Simulation summary

MgTe (magnesium telluride) (space group No. 181) by r2SCAN+rVV10 → shear modulus G 15 GPa, elastic modulus 39 GPa
intermetallic SrNiAg (space group No. 63) by r2SCAN meta-GGA (remark: the magnetic order is undecided) → net magnetic moment μ 0.00 μB/atom